DFT results

- ZnPd2Pt5 [I4/mmm], +2.4% (100) biaxial strain, out-of-plane dimension fixed: r2SCAN mean density of states in a window of roughly ±0.2 eV centred on E_F 1.002 states/eV per atom, average in-plane normal stress (+ tensile, − compressive) 10.09 GPa